Relaxed structures from a DFT study of the reaction C=C + HBr → C(Br)-CH of one molecule with one C=C bond in hydrogenated amorphous carbon (a-C:H) with 36% H (modelled as C96H54)

They can include metastable forms, forms that only their symmetry keeps from distorting, and reference structures, such as a clean host or a free molecule. Many lattices were held, and may come from another functional. Learned potentials proposed many of the starting structures, and made any amorphous part.

A cell of the film with the gas or its products, at a minimum along the reaction's path (1 Br, 96 C and 55 H atoms), relaxed in r2SCAN+rVV10:
152
Lattice="10.2548 -0.0977 -0.2893 -0.0942 10.4037 0.2877 -0.2813 0.2827 10.4784" pbc="T T T"
H 2.801 4.688 0.167
C 8.153 3.049 0.335
C 7.972 1.726 0.36
C 5.601 1.97 0.393
H 2.428 9.148 0.418
C 4.89 5.175 0.523
H 1.83 6.793 0.582
C 6.427 10.14 0.568
H 4.362 9.358 0.68
H 10.15 0.406 0.788
C 3.131 1.213 0.781
H 0.857 4.394 0.791
C 4.577 1.011 1.079
H 4.655 6.017 1.168
C 5.065 9.965 1.254
C 7.744 5.146 1.411
H 7.418 7.747 1.419
H 8.143 9.327 1.374
C 0.525 3.633 1.492
C 8.281 0.946 1.635
C 2.533 2.047 1.63
C 4.902 4.04 1.557
C 5.765 2.784 1.746
C 8.194 3.731 1.67
H 5.008 7.319 1.726
C 7.438 10.07 1.695
C 9.768 0.511 1.814
C 1.168 2.486 1.757
H 9.533 8.787 1.847
H 1.377 8.752 2.037
C 9.658 3.762 2.206
C 3.798 3.959 2.312
C 4.77 1.772 2.419
H 3.034 4.734 2.357
C 7.096 7.417 2.41
C 7.435 5.93 2.468
C 7.087 2.975 2.564
H 9.805 4.752 2.647
C 5.574 7.702 2.578
C 5.378 9.246 2.612
C 3.485 2.565 2.745
H 3.102 7.682 2.691
C 9.854 9.44 2.664
C 0.409 1.668 2.768
C 7.711 1.632 2.944
C 1.103 9.212 2.991
C 6.784 9.706 3.003
H 1.669 10.155 2.977
C 10.002 2.682 3.248
H 1.097 1.158 3.442
H 3.453 9.901 3.405
C 7.567 8.494 3.511
C 6.724 0.582 3.621
C 5.123 0.864 3.582
C 4.498 9.846 3.687
H 1.309 4.232 3.794
C 7.172 5.277 3.82
C 5.191 6.931 3.821
C 2.885 7.769 3.756
C 9.023 8.839 3.847
C 8.807 2.09 3.932
H 9.517 7.861 3.947
C 6.938 3.712 3.96
C 1.749 8.421 4.073
C 3.125 2.284 4.19
C 5.854 5.846 4.265
C 0.865 3.479 4.45
H 9.182 1.22 4.459
H 7.135 8.118 4.464
C 4.08 7.464 4.637
C 8.386 5.47 4.712
C 4.268 1.459 4.801
C 8.138 3.106 4.845
C 5.691 3.625 4.826
H 8.862 6.441 4.813
C 2.003 2.576 4.896
C 4.698 9.035 4.964
C 6.886 0.218 5.116
C 8.994 4.332 5.069
C 5.19 4.871 5.093
C 9.195 9.462 5.262
C 1.338 8.501 5.502
C 5.277 2.388 5.556
C 0.198 4.272 5.637
C 5.969 9.369 5.598
C 3.586 0.442 5.69
H 0.692 1.257 5.654
H 0.682 5.252 5.725
H 0.993 7.471 5.71
C 3.745 6.649 5.875
C 6.446 1.552 6.026
C 4.176 5.367 5.981
C 1.585 1.747 6.068
C 0.158 9.298 6.076
C 8.128 10.238 6.15
C 7.749 2.349 6.205
C 3.875 9.439 6.195
H 9.739 1.432 6.313
C 2.465 0.635 6.396
C 8.721 1.175 6.537
H 4.737 2.713 6.462
C 2.542 8.684 6.51
H 0.369 3.762 6.587
H 3.81 4.732 6.792
H 1.279 2.311 6.945
H 6.177 7.67 6.916
C 6.194 8.773 6.93
H 6.192 1.164 7.013
C 2.907 7.276 6.995
H 2.001 6.677 7.151
H 8.727 7.596 7.271
C 7.907 3.287 7.418
C 7.549 9.39 7.382
H 8.972 3.51 7.544
C 4.809 9.353 7.483
C 0.518 9.505 7.465
C 1.989 9.762 7.499
H 8.706 1.056 7.624
H 5.002 10.386 7.78
C 8.608 8.446 7.964
H 4.592 6.736 8.188
H 7.312 10.121 8.163
Br 3.391 2.623 8.315
C 3.681 7.305 8.348
H 6.052 3.57 8.404
C 7.13 3.748 8.412
C -0.27 9.152 8.492
C 4.031 8.746 8.638
H 8.229 8.038 8.91
C 2.718 9.584 8.852
H 6.344 1.505 9.122
H 5.598 5.512 9.092
H 3.024 10.581 9.179
H 3.543 4.702 9.252
H 8.818 4.524 9.415
C 2.954 6.738 9.542
H 4.625 8.788 9.554
C 7.765 4.319 9.686
C 0.314 9.305 9.864
H 7.826 6.473 10.01
H 5.665 6.997 10.005
C 1.825 8.957 9.957
H 4.885 2.904 10.116
C 3.346 5.392 10.072
C 5.776 5.909 10.095
C 6.436 1.424 10.207
C 2.061 7.498 10.189
H 0.172 10.349 10.186
H 6.348 9.639 10.304
H 2.347 1.11 10.383
C 7.247 5.626 10.398
H -0.228 8.679 10.586

A cell of the film after the reaction (1 Br, 96 C and 55 H atoms), relaxed in r2SCAN+rVV10:
152
Lattice="10.2548 -0.0977 -0.2893 -0.0942 10.4037 0.2877 -0.2813 0.2827 10.4784" pbc="T T T"
C 7.578 5.406 -0.006
H 2.809 4.548 0.09
C 8.186 3.095 0.345
C 7.946 1.775 0.379
C 5.579 1.961 0.425
H 2.383 8.994 0.404
C 4.876 5.104 0.505
H 1.825 6.649 0.528
C 6.414 10.16 0.543
H 4.351 9.359 0.626
H 10.119 0.472 0.786
C 3.106 1.23 0.75
H 0.892 4.449 0.941
C 4.551 0.998 1.076
H 4.584 5.968 1.099
C 5.044 9.962 1.219
H 7.4 7.695 1.328
H 8.139 9.355 1.324
C 7.751 5.148 1.463
C 2.492 2.029 1.627
C 0.53 3.666 1.601
C 4.863 4.006 1.581
C 8.247 0.967 1.656
C 8.192 3.73 1.712
H 4.991 7.303 1.663
C 7.422 10.082 1.664
C 9.734 0.536 1.817
C 1.137 2.491 1.812
C 5.735 2.764 1.779
H 9.523 8.819 1.789
H 1.366 8.8 1.99
C 9.642 3.771 2.296
C 3.751 3.918 2.329
C 7.092 7.411 2.34
C 4.738 1.732 2.432
H 2.981 4.688 2.368
C 7.426 5.943 2.49
C 5.557 7.696 2.513
C 7.061 2.97 2.595
H 3.009 7.639 2.622
C 5.352 9.227 2.568
C 9.837 9.458 2.62
C 0.367 1.667 2.815
C 3.437 2.508 2.756
H 9.767 4.755 2.756
C 1.081 9.249 2.946
C 6.762 9.673 2.942
C 7.674 1.612 2.996
H 1.646 10.19 2.955
C 9.962 2.67 3.325
H 3.426 9.892 3.347
C 7.572 8.459 3.419
H 1.043 1.138 3.484
C 6.684 0.511 3.621
C 5.1 0.814 3.588
C 2.816 7.758 3.69
C 4.462 9.809 3.658
C 7.15 5.316 3.841
C 5.158 6.951 3.758
C 9.017 8.837 3.789
H 1.259 4.208 3.927
H 9.528 7.869 3.903
C 8.745 2.092 4.007
C 6.892 3.741 3.966
C 1.712 8.445 4.025
C 3.062 2.206 4.197
C 5.827 5.9 4.245
H 7.167 8.04 4.339
H 9.129 1.236 4.545
C 0.818 3.435 4.564
C 4.033 7.504 4.569
C 5.588 3.691 4.723
C 8.359 5.495 4.748
C 4.278 1.418 4.789
H 8.849 6.459 4.848
C 8.052 3.142 4.9
C 4.597 8.957 4.929
C 2 2.548 4.982
C 5.106 4.925 5.013
C 8.936 4.346 5.117
C 9.172 9.483 5.214
C 6.786 10.217 5.232
C 5.065 2.54 5.484
C 1.312 8.57 5.464
C 5.967 9.181 5.507
C 3.622 0.439 5.749
C 0.12 4.209 5.746
H 0.928 7.554 5.675
C 4.022 5.38 5.84
C 3.64 6.668 5.781
H 0.644 5.159 5.912
H 4.246 2.98 6.032
C 0.146 9.389 6.031
C 8.012 10.162 6.097
C 3.843 9.409 6.153
H 9.525 1.371 6.299
C 1.901 1.998 6.411
C 7.676 2.476 6.358
C 2.555 0.679 6.511
C 8.487 1.119 6.508
C 6.121 2.178 6.546
C 2.499 8.717 6.487
H 3.615 4.741 6.618
H 0.855 1.918 6.707
H 0.182 3.653 6.685
H 6.03 1.144 6.863
C 2.834 7.28 6.927
H 6.144 7.518 6.908
C 6.142 8.619 6.879
H 2.338 2.723 7.122
H 1.91 6.706 7.078
H 8.785 7.552 7.103
C 7.497 9.256 7.321
C 4.804 9.242 7.437
C 0.495 9.56 7.438
C 1.981 9.775 7.514
H 8.484 0.915 7.578
C 8.204 3.206 7.629
H 5.066 10.258 7.745
H 7.065 4.97 7.816
C 8.614 8.345 7.85
Br 5.19 3.123 8.031
H 4.542 6.653 8.077
H 7.25 9.954 8.129
H 8.911 2.597 8.194
C 7.731 4.26 8.304
C 3.635 7.224 8.272
C -0.293 9.105 8.429
C 4.006 8.658 8.595
H 8.261 7.849 8.762
C 2.698 9.499 8.853
H 6.368 1.539 9.144
H 5.672 5.388 9.122
H 3.577 4.576 9.18
H 3.027 10.465 9.251
C 2.928 6.614 9.459
H 4.612 8.672 9.507
C 8.013 4.491 9.782
H 9.089 4.746 9.85
C 0.274 9.154 9.822
C 1.795 8.827 9.925
C 3.353 5.266 10.003
H 5.631 6.912 9.951
C 5.8 5.84 10.107
C 2.044 7.361 10.132
C 6.43 1.452 10.224
H 4.85 2.924 10.186
H 7.791 6.618 10.166
H 0.103 10.16 10.238
H 2.336 1.142 10.331
H 6.338 9.676 10.262
H -0.267 8.46 10.481

A cell of the film with the gas or its products, at a minimum along the reaction's path (1 Br, 96 C and 55 H atoms), relaxed in r2SCAN+rVV10:
152
Lattice="10.7473 0.3536 -0.4012 0.3643 10.5451 0.0131 -0.4098 0.0125 10.3852" pbc="T T T"
C 9.948 5.824 -0.077
H 1.163 2.863 -0.006
C 3.35 7.963 0.088
C 6.358 5.532 0.23
C 7.676 5.844 0.221
C 0.397 8.007 0.184
C 9.758 10.365 0.152
H 3.497 2.234 0.302
H 5.806 2.479 0.307
C 8.058 8.36 0.342
H 10.533 1.625 0.543
H 1.191 4.987 0.458
H 3.798 3.943 0.614
H 2.606 6.086 0.74
C 6.64 8.787 0.735
C 5.421 6.628 0.849
C 10.275 8.095 0.756
H 8.821 1.744 0.894
C 9.69 1.076 0.982
C 8.237 6.971 1.008
C 9.237 9.149 0.974
C 9.746 6.739 1.116
H 3.22 8.355 1.101
H 6.661 9.769 1.226
H 4.604 6.142 1.392
C 6.168 7.667 1.74
H 4.176 1.34 2.189
C 7.485 7.151 2.264
H 1.718 1.791 2.366
C 8.858 9.374 2.409
C 9.927 0.883 2.497
C 10.224 6.263 2.47
H 1.239 7.915 2.534
H 3.506 3.724 2.705
H 0.254 5.152 2.81
H 4.831 9.092 2.78
H 7.381 6.232 2.854
H 9.684 1.851 2.953
C 5.519 8.267 2.995
C 1.735 1.011 3.136
H 5.801 2.836 3.126
C 8.013 8.278 3.135
C 9.293 10.435 3.11
H 10.579 3.827 3.23
C 4.338 1.253 3.271
H 4.476 5.805 3.309
C 0.623 0.291 3.378
H 5.054 0.438 3.417
H 7.716 2.036 3.546
H 8.022 3.8 3.463
Br 2.258 7.632 3.531
H 4.945 7.528 3.558
C 3.924 3.694 3.72
C 9.93 6.698 3.729
C 4.964 2.56 3.78
C 6.717 8.706 3.807
C 3.001 0.941 3.996
C 4.652 4.973 3.976
H 1.837 3.366 4.099
C 9.025 7.792 4.137
C 10.057 3.916 4.173
H 1.065 10.082 4.175
C 8.711 3.913 4.291
C 7.644 1.403 4.413
H 3.407 10.471 4.436
C 8.615 10.76 4.397
C 2.751 3.357 4.704
C 10.623 6.149 4.904
C 5.558 5.039 4.951
C 6.795 9.236 5.02
H 6.162 5.934 5.112
C 2.903 1.919 5.222
C 5.423 2.483 5.247
H 2.214 5.308 5.259
C 9.169 8.535 5.262
H 0.783 1.5 5.38
C 10.62 4.63 5.379
C 6.718 1.672 5.52
C 8.18 9.682 5.466
C 8.323 4.206 5.66
H 5.927 9.42 5.652
H 6.341 0.698 5.77
C 2.445 4.388 5.805
H 0.43 8.825 5.775
C 5.711 3.887 5.888
C 10.519 8.49 5.941
C 1.663 1.529 6.028
C 4.24 1.85 6.056
H 4.428 0.781 6.243
C 0.244 6.706 6.221
C 9.442 4.568 6.335
H 10.075 10.815 6.302
H 1.794 0.52 6.455
C 7.143 3.797 6.504
C 1.182 3.973 6.567
H 3.633 5.87 6.716
C 7.351 2.278 6.875
C 3.428 4.826 6.94
C 8.185 10.108 7.014
C 1.479 2.523 7.128
C 4.733 4.049 7.139
H 5.247 6.659 7.091
C 9.153 0.331 7.233
H 7.372 5.754 7.229
C 8.844 1.843 7.316
C 4.214 2.597 7.427
C 10.707 8.785 7.447
C 0.737 6.295 7.464
H 8.269 9.126 7.493
C 9.809 2.73 7.656
C 7.134 4.77 7.658
C 9.598 4.259 7.81
C 1.138 4.929 7.784
C 7.047 10.771 7.805
C 6.451 1.557 7.913
C 2.787 2.478 7.977
C 5.327 6.326 8.132
C 10.353 9.9 8.144
C 5.675 4.829 8.185
C 0.514 2.122 8.296
C 2.581 4.85 8.295
H 2.751 1.458 8.398
C 0.532 7.239 8.41
H 6.419 10.093 8.363
H 6.194 6.865 8.522
H 0.718 1.077 8.56
C 5.122 2.028 8.562
C 8.281 4.443 8.626
H 4.677 1.084 8.909
C 0.192 4.414 8.889
H 8.092 3.436 9.02
C 4.151 6.673 8.959
H 5.792 8.69 9.005
C 2.5 3.46 9.07
C 2.983 6.036 9.098
C 0.973 3.164 9.344
C 5.706 4.324 9.65
H 7.805 8.326 9.642
C 10.559 9.837 9.673
C 4.924 3.011 9.843
H 6.681 3.872 9.76
C 8.383 5.335 9.823
C 0.695 6.901 9.837
H 2.636 8.749 9.753
H 8.554 10.662 9.838
H 4.652 9.688 9.895
C 5.257 8.776 9.952
C 0.102 5.412 10.082
C 4.361 7.571 10.131
C 3.442 3.18 10.223
C 2.176 6.705 10.205
H 0.7 10.089 10.328

A cell of the film with the gas or its products, at a minimum along the reaction's path (1 Br, 96 C and 55 H atoms), relaxed in r2SCAN+rVV10:
152
Lattice="10.7473 0.3536 -0.4012 0.3643 10.5451 0.0131 -0.4098 0.0125 10.3852" pbc="T T T"
C 9.949 5.832 -0.078
H 1.162 2.87 -0.007
C 3.344 7.963 0.102
C 9.753 10.374 0.144
C 6.358 5.536 0.232
C 7.676 5.85 0.222
C 0.393 8.018 0.178
H 3.494 2.24 0.302
H 5.804 2.484 0.308
C 8.049 8.368 0.343
H 10.522 1.638 0.536
H 1.19 4.995 0.453
H 3.796 3.949 0.613
H 2.596 6.088 0.741
C 10.267 8.108 0.736
C 6.633 8.791 0.742
H 8.811 1.749 0.894
C 5.419 6.629 0.853
C 9.683 1.084 0.977
C 8.237 6.978 1.009
C 9.232 9.158 0.966
C 9.749 6.756 1.108
H 3.201 8.342 1.118
H 6.655 9.771 1.237
H 4.603 6.141 1.395
C 6.166 7.667 1.744
H 4.178 1.341 2.189
C 7.486 7.155 2.267
H 1.71 1.817 2.38
C 8.858 9.382 2.404
C 9.927 0.89 2.491
C 10.257 6.302 2.461
H 3.509 3.724 2.704
H 0.258 5.16 2.803
H 4.827 9.088 2.785
H 9.686 1.859 2.947
H 7.387 6.237 2.858
C 5.517 8.264 3.002
C 1.732 1.023 3.136
H 5.802 2.834 3.126
C 8.014 8.287 3.133
C 9.293 10.442 3.105
H 10.571 3.843 3.224
C 4.337 1.254 3.272
H 4.484 5.802 3.303
C 0.623 0.294 3.367
H 5.052 0.437 3.42
H 0.984 7.136 3.377
H 7.72 2.047 3.548
H 8.01 3.814 3.466
H 4.953 7.52 3.569
C 3.926 3.695 3.718
C 9.941 6.716 3.734
Br 2.341 7.645 3.659
C 4.965 2.56 3.781
C 6.716 8.711 3.808
C 2.998 0.946 3.995
C 4.66 4.972 3.971
H 1.839 3.37 4.098
C 9.026 7.805 4.136
H 1.072 10.066 4.144
C 10.05 3.934 4.166
C 8.704 3.93 4.289
C 7.645 1.411 4.413
H 3.4 10.477 4.435
C 8.615 10.768 4.393
C 2.753 3.362 4.704
C 5.562 5.04 4.949
C 10.623 6.155 4.908
C 6.795 9.24 5.021
H 6.165 5.935 5.11
C 2.903 1.923 5.222
C 5.423 2.486 5.248
H 2.222 5.314 5.258
C 9.17 8.548 5.261
H 0.783 1.503 5.377
C 10.617 4.639 5.377
C 6.718 1.678 5.521
C 8.179 9.691 5.465
C 8.321 4.213 5.662
H 5.929 9.418 5.657
H 6.342 0.703 5.769
C 2.446 4.393 5.804
H 0.429 8.826 5.776
C 5.71 3.891 5.89
C 10.516 8.496 5.945
C 1.662 1.535 6.027
C 4.24 1.854 6.057
H 4.427 0.785 6.244
C 0.239 6.714 6.226
C 9.441 4.573 6.335
H 10.075 10.824 6.298
H 1.794 0.525 6.455
C 7.142 3.802 6.506
C 1.181 3.979 6.565
H 3.631 5.875 6.711
C 7.35 2.283 6.877
C 3.428 4.832 6.94
C 8.186 10.115 7.012
C 1.477 2.529 7.127
C 4.732 4.055 7.139
H 5.24 6.667 7.094
C 9.154 0.339 7.23
H 7.369 5.76 7.23
C 8.844 1.85 7.316
C 4.213 2.602 7.427
C 10.707 8.793 7.446
C 0.741 6.303 7.464
H 8.271 9.133 7.492
C 9.808 2.737 7.657
C 7.133 4.776 7.66
C 9.597 4.265 7.81
C 1.138 4.935 7.782
C 7.047 10.776 7.804
C 6.45 1.562 7.913
C 2.785 2.484 7.976
C 5.324 6.333 8.135
C 10.352 9.909 8.142
C 5.673 4.836 8.186
C 0.513 2.128 8.295
C 2.581 4.856 8.294
H 2.749 1.463 8.398
C 0.534 7.247 8.41
H 6.42 10.095 8.362
H 6.191 6.873 8.525
H 0.718 1.084 8.56
C 5.121 2.033 8.563
C 8.281 4.45 8.627
H 4.676 1.089 8.909
C 0.191 4.421 8.887
H 8.091 3.442 9.021
C 4.148 6.679 8.964
H 5.779 8.704 9.014
C 2.499 3.466 9.069
C 2.981 6.041 9.101
C 0.972 3.171 9.343
H 7.791 8.332 9.642
C 5.706 4.329 9.651
C 10.557 9.847 9.669
C 4.923 3.016 9.843
H 6.68 3.876 9.761
C 8.383 5.341 9.825
C 0.693 6.911 9.835
H 2.63 8.755 9.773
H 8.551 10.673 9.829
H 4.639 9.694 9.912
C 5.248 8.783 9.962
C 0.1 5.42 10.078
C 4.356 7.575 10.139
C 3.441 3.186 10.223
C 2.172 6.708 10.207
H 0.696 10.102 10.323

A cell of the film after the reaction (1 Br, 96 C and 55 H atoms), relaxed in r2SCAN+rVV10:
152
Lattice="10.7473 0.3536 -0.4012 0.3643 10.5451 0.0131 -0.4098 0.0125 10.3852" pbc="T T T"
C 3.882 3.177 -0.128
C 9.988 5.863 -0.078
H 1.183 2.887 0.043
C 3.536 7.895 0.074
C 6.421 5.49 0.221
C 7.731 5.818 0.218
C 9.698 10.357 0.171
H 3.522 2.251 0.348
H 5.831 2.469 0.33
C 8.122 8.318 0.326
C 0.631 8.149 0.362
H 1.226 5.021 0.498
H 10.553 1.574 0.569
H 3.843 3.959 0.642
H 2.696 6.05 0.716
C 6.694 8.754 0.662
C 5.492 6.583 0.794
H 8.838 1.785 0.853
C 9.67 1.08 0.994
C 8.273 6.949 1.01
C 9.229 9.132 0.997
C 9.766 6.723 1.141
C 10.389 8.126 1.052
H 3.578 8.178 1.111
H 6.694 9.75 1.124
H 4.651 6.119 1.319
C 6.195 7.654 1.687
Br 1.803 9.275 1.784
H 10.878 8.249 2.004
H 4.108 1.311 2.23
C 7.494 7.139 2.248
H 1.686 1.815 2.396
C 8.793 9.394 2.405
C 9.838 0.938 2.527
C 10.198 6.176 2.491
H 3.483 3.705 2.737
H 4.877 9.132 2.676
H 0.193 5.032 2.837
H 7.372 6.222 2.837
H 9.517 1.901 2.939
C 5.507 8.268 2.924
H 5.769 2.792 3.138
C 8.001 8.261 3.131
C 9.23 10.448 3.112
C 1.654 1.118 3.239
C 4.276 1.238 3.313
H 10.633 3.752 3.281
H 4.463 5.793 3.328
H 4.856 7.561 3.449
C 0.509 0.449 3.514
H 4.971 0.407 3.468
H 8.074 3.753 3.477
H 7.671 2.03 3.574
C 3.909 3.679 3.748
C 9.932 6.66 3.744
C 4.937 2.534 3.805
C 6.69 8.667 3.793
C 4.643 4.957 3.992
C 2.94 0.968 4.056
H 1.829 3.354 4.146
C 9.027 7.775 4.129
C 10.098 3.874 4.211
C 8.752 3.87 4.312
C 7.607 1.39 4.435
H 0.921 10.284 4.354
C 8.568 10.745 4.405
H 3.316 10.487 4.472
C 2.746 3.353 4.745
C 10.629 6.13 4.931
C 5.565 5.016 4.956
C 6.762 9.199 5.006
H 6.178 5.907 5.102
C 2.895 1.923 5.28
C 5.411 2.462 5.269
H 2.223 5.309 5.295
C 9.16 8.519 5.257
C 10.642 4.611 5.409
H 0.776 1.511 5.464
C 6.698 1.651 5.546
C 8.148 9.656 5.459
H 5.892 9.401 5.63
C 8.349 4.178 5.673
H 6.321 0.679 5.799
C 2.455 4.384 5.834
H 0.424 8.802 5.799
C 5.723 3.866 5.897
C 10.502 8.469 5.957
C 1.665 1.534 6.096
C 4.236 1.837 6.091
H 4.417 0.766 6.27
C 0.235 6.689 6.256
H 10.047 10.792 6.302
C 9.462 4.551 6.355
H 1.803 0.525 6.523
C 7.164 3.771 6.509
C 1.197 3.973 6.604
H 3.659 5.845 6.73
C 7.354 2.262 6.891
C 3.449 4.804 6.956
H 5.318 6.569 7.022
C 8.146 10.092 7.003
C 1.493 2.527 7.184
C 4.754 4.022 7.154
H 7.405 5.719 7.234
C 9.483 10.853 7.242
C 8.85 1.828 7.335
C 4.226 2.581 7.459
C 0.75 6.302 7.504
C 10.674 8.764 7.46
H 8.226 9.111 7.486
C 9.823 2.713 7.687
C 7.17 4.735 7.664
C 9.624 4.252 7.83
C 1.162 4.934 7.812
C 7.025 10.76 7.807
C 6.455 1.548 7.934
C 2.802 2.473 8.023
C 5.383 6.271 8.074
C 10.258 9.857 8.142
C 5.714 4.787 8.183
C 0.529 2.123 8.348
C 2.607 4.836 8.305
H 2.764 1.454 8.446
C 0.552 7.261 8.449
H 6.388 10.089 8.358
H 6.247 6.818 8.46
H 0.748 1.082 8.616
C 5.134 2.014 8.592
C 8.32 4.432 8.639
H 4.689 1.07 8.941
C 0.223 4.429 8.92
C 4.217 6.624 8.888
H 5.956 8.579 8.928
H 8.139 3.432 9.056
C 2.523 3.462 9.107
C 3.038 6.016 9.071
C 0.992 3.178 9.389
H 7.907 8.263 9.632
C 10.463 9.868 9.639
C 5.75 4.295 9.651
H 4.757 9.595 9.718
H 6.718 3.825 9.75
C 8.436 5.34 9.818
C 5.371 8.696 9.84
C 4.95 2.999 9.865
C 0.787 6.967 9.886
H 2.784 8.759 9.858
H 8.457 10.658 9.901
C 4.485 7.498 10.033
C 0.149 5.453 10.114
C 2.28 6.691 10.195
H 0.516 10.254 10.17

A cell of the film with the gas or its products, at a minimum along the reaction's path (1 Br, 96 C and 55 H atoms), relaxed in r2SCAN+rVV10:
152
Lattice="10.2548 -0.0977 -0.2893 -0.0942 10.4037 0.2877 -0.2813 0.2827 10.4784" pbc="T T T"
C 7.496 5.321 -0.056
C 7.929 1.703 0.361
C 5.535 1.95 0.362
C 8.106 3.022 0.36
H 2.405 9.058 0.427
C 4.834 5.101 0.498
C 6.382 10.132 0.528
H 1.884 6.697 0.577
H 4.323 9.336 0.643
H 10.12 0.407 0.775
C 3.09 1.206 0.76
H 0.822 4.376 0.836
C 4.531 0.981 1.067
H 4.517 5.944 1.11
C 5.021 9.943 1.222
H 7.376 7.682 1.316
H 8.113 9.307 1.3
C 7.723 5.111 1.422
C 0.491 3.606 1.528
C 8.244 0.914 1.625
C 2.486 2.011 1.635
C 4.839 3.994 1.56
C 7.404 10.04 1.644
C 5.711 2.753 1.739
C 8.164 3.696 1.69
H 4.967 7.282 1.677
C 9.734 0.484 1.802
C 1.126 2.454 1.778
H 9.501 8.77 1.804
H 1.334 8.676 2.013
C 9.625 3.723 2.242
C 3.737 3.906 2.32
C 7.077 7.388 2.327
C 4.733 1.723 2.423
H 2.969 4.676 2.366
C 7.411 5.916 2.451
C 5.542 7.674 2.521
C 7.045 2.943 2.566
C 5.337 9.213 2.577
C 9.831 9.413 2.625
H 9.768 4.711 2.687
H 3.021 7.601 2.668
C 0.371 1.626 2.786
C 3.435 2.501 2.765
C 1.075 9.183 2.948
C 6.753 9.649 2.935
H 1.649 10.118 2.891
C 7.668 1.587 2.957
C 9.964 2.631 3.279
C 7.562 8.435 3.42
H 3.42 9.885 3.391
H 1.054 1.105 3.457
C 6.693 0.497 3.601
C 5.111 0.818 3.59
C 2.83 7.734 3.734
C 4.462 9.806 3.682
H 1.282 4.141 3.824
C 7.146 5.288 3.805
C 5.16 6.924 3.771
C 9.01 8.814 3.804
C 6.91 3.723 3.937
H 9.518 7.846 3.928
C 8.75 2.064 3.955
C 1.719 8.419 4.055
C 3.092 2.244 4.232
C 5.821 5.854 4.23
H 7.145 8.019 4.336
H 9.121 1.201 4.488
C 0.827 3.41 4.499
C 4.059 7.485 4.603
C 8.359 5.483 4.703
C 8.085 3.125 4.843
C 5.646 3.648 4.768
H 8.835 6.452 4.81
C 4.277 1.466 4.858
C 2.004 2.559 4.985
C 4.624 8.961 4.954
C 8.96 4.337 5.053
C 5.143 4.878 5.05
C 9.181 9.472 5.231
C 6.817 10.234 5.226
C 5.326 2.396 5.449
C 1.325 8.561 5.492
C 5.997 9.202 5.526
C 0.158 4.242 5.637
H 0.67 5.206 5.721
H 0.948 7.547 5.724
C 3.621 0.454 5.766
C 3.708 6.654 5.831
C 4.116 5.367 5.927
C 0.155 9.381 6.051
C 8.048 10.199 6.102
H 9.608 1.415 6.183
C 3.858 9.427 6.167
C 6.273 1.963 6.287
C 7.691 2.451 6.27
C 1.942 2.044 6.433
C 2.552 0.692 6.522
C 8.592 1.167 6.477
C 2.522 8.724 6.502
H 0.293 3.742 6.597
H 3.756 4.736 6.742
H 0.921 2.032 6.808
H 6.102 1.082 6.887
C 2.886 7.292 6.946
C 6.164 8.689 6.919
H 6.197 7.589 6.985
H 2.479 2.756 7.086
H 1.975 6.707 7.074
H 8.726 7.655 7.189
C 7.501 9.367 7.353
C 8.038 3.29 7.492
H 9.207 5.336 7.524
C 4.812 9.288 7.457
C 0.504 9.576 7.456
C 1.989 9.785 7.528
H 8.653 1.012 7.558
H 9.105 3.293 7.726
H 5.042 10.312 7.762
C 8.591 8.464 7.922
H 4.578 6.71 8.114
H 7.243 10.106 8.12
H 6.143 3.779 8.248
C 3.662 7.265 8.298
C 7.222 3.821 8.414
Br 0.136 5.856 8.533
C -0.286 9.17 8.466
C 4.02 8.701 8.614
H 8.231 8.001 8.848
C 2.713 9.534 8.868
H 6.339 1.516 9.096
H 3.6 4.615 9.134
H 5.587 5.552 9.093
H 3.038 10.509 9.25
C 2.955 6.654 9.48
H 4.626 8.717 9.525
H 8.821 4.505 9.577
C 7.75 4.311 9.74
C 0.301 9.197 9.851
C 3.34 5.274 9.975
H 7.789 6.455 10.032
C 1.825 8.872 9.956
H 4.801 2.894 10.092
C 5.744 5.888 10.12
H 5.627 6.978 10.08
C 6.392 1.423 10.184
C 2.1 7.413 10.181
H 6.295 9.644 10.25
H 2.311 1.129 10.343
H 0.138 10.198 10.279
H 2.496 4.818 10.498
H -0.244 8.498 10.502
